Computed values

Crystal & Case & Theory & Remark & Result \\
\hline
clean Cu(111) surface & HfCl4 adsorbed on a full inhibitor layer of 1-octanethiol (bound by OctSH → C8H17S* + ½ H2; 6.1 per nm²), less one molecule per cell,, 1.48 nm² surface unit cell, gas-phase pressure of 10 Pa & transition-state theory on r2SCAN+rVV10 & not checked against measurements; with estimated vibrations & lg θeq for molecular adsorption at 250 °C, with no reactions considered -8.9 \\
Si(100) (2×1) reconstructed surface with every dimer atom capped by one Cl & tricarbonyl(2,3-dimethylbutadiene)ruthenium adsorbed, 1.18 nm² surface unit cell, gas-phase pressure of 10 Pa & transition-state theory on r2SCAN+rVV10 & not checked against measurements & lg θeq for molecular adsorption at 250 °C, with no reactions considered -9.6 \\
pristine TiN(100) & MoO2Cl2 adsorbed on a full inhibitor layer of butanal (bound by butanal → C4H7O* + ½ H2; 5.6 per nm²), 1.78 nm² surface unit cell, gas-phase pressure of 10 Pa & transition-state theory on optB88-vdW//r2SCAN+rVV10 & not checked against measurements; it binds more strongly between the inhibitors; its electronic state is in doubt; rates may be too high at low temperature; with estimated vibrations & lg θeq for molecular adsorption at 400 °C, with no reactions considered -7.7 \\
bare W(110) & tetrakis(dimethylamido)zirconium adsorbed on a full inhibitor layer of acetic acid (bound by AcOH → C2H3O2* + ½ H2; 7.4 per nm²), 1.48 nm² cell, gas at 10 Pa & transition-state theory on optB88-vdW//r2SCAN+rVV10 & not checked against measurements; with estimated vibrations & lg θeq for molecular adsorption at 250 °C, with no reactions considered -8.4 \\
methylated a-SiO2 representing SiOCH, with surface densities of 2.8 nm⁻² for Si-CH3 and 1.4 nm⁻² for OH & pinacolborane adsorbed, 1.45 nm² surface unit cell, gas-phase pressure of 10 Pa & transition-state theory on HSE06-D3(BJ)//r2SCAN+rVV10 & not checked against measurements; one patch of a glass that a learned potential made; the slab may have a lower form & lg θeq for molecular adsorption at 250 °C, with no reactions considered -6.2 \\
amorphous Si3N4 with surface densities of 4.3 NH2 and 4.3 NH per nm² & 2,2,6,6-tetramethyl-3,5-heptanedione (enol) adsorbed, 2.33 nm² surface unit cell, gas-phase pressure of 10 Pa & transition-state theory on optB88-vdW//r2SCAN+rVV10 & not checked against measurements; one patch of a glass that a learned potential made; the slab has a lower form & lg θeq for molecular adsorption at 250 °C, with no reactions considered -5.0 \\
a-MoO3 with 4.1 OH/nm² (Mo native oxide model) & RuO4 adsorbed, 1.46 nm² surface unit cell, gas-phase pressure of 10 Pa & transition-state theory on HSE06-D3(BJ)//r2SCAN+rVV10 & not checked against measurements; one patch of a glass that a learned potential made & lg θeq for molecular adsorption at 250 °C, with no reactions considered -8.4 \\
amorphous HfO2 with 6.7 OH per nm² & tetrakis(dimethylamido)hafnium adsorbed on a full inhibitor layer of iodoethane (bound by EtI → C2H5* + I*; 1.7 per nm²), less one molecule per cell,, 1.19 nm² cell, gas at 10 Pa & transition-state theory on optB88-vdW//r2SCAN+rVV10 & not checked against measurements; one patch of a glass that a learned potential made; with estimated vibrations & lg θeq for molecular adsorption at 250 °C, with no reactions considered -3.8 \\
hydroxylated monoclinic ZrO2(-111) with 4.5 bridging OH nm⁻² & MoO2Cl2 adsorbed on a full inhibitor layer of butylphosphonic acid (bound by BuPO3H2 + OH* → PC4H10O3* + H2O; 4.5 per nm²), less one molecule per cell,, 1.33 nm² surface unit cell, gas-phase pressure of 10 Pa & transition-state theory on r2SCAN+rVV10 & not checked against measurements; the reference layer relaxed to a lower form; with estimated vibrations & lg θeq for molecular adsorption at 400 °C, with no reactions considered -7.4 \\
a-Al2O3 with a surface OH coverage of 7.2 per nm² & tricarbonyl(trimethylenemethane)ruthenium adsorbed on a full inhibitor layer of bis(dimethylamino)dimethylsilane (bound by SiMe2(NMe2)2 + H* → SiC4H12N* + C2H7N; 1.8 per nm²), less one molecule per cell,, 1.11 nm² surface unit cell, gas-phase pressure of 10 Pa & transition-state theory on ωB97M-V//r2SCAN+rVV10 & not checked against measurements; one patch of a glass that a learned potential made; the slab has a lower form; with estimated vibrations & lg θeq for molecular adsorption at 250 °C, with no reactions considered -6.1 \\
clean Ru(0001) surface & bis(2,4-dimethylpentadienyl)ruthenium adsorbed on a full inhibitor layer of (dimethylamino)trimethylsilane (bound by SiMe3(NMe2) → SiC5H14N* + ½ H2; 1.9 per nm²), less one molecule per cell,, 1.57 nm² surface unit cell, gas-phase pressure of 10 Pa & transition-state theory on optB88-vdW//r2SCAN+rVV10 & not checked against measurements; the inhibitors move aside, over an unknown barrier; with estimated vibrations & lg θeq for molecular adsorption at 250 °C, with no reactions considered 0.0 \\
clean Co(0001) surface & ethanol adsorbed, 0.84 nm² surface unit cell, gas-phase pressure of 10 Pa & transition-state theory on r2SCAN+rVV10 & - & lg θeq for molecular adsorption at 250 °C, with no reactions considered -5.0 \\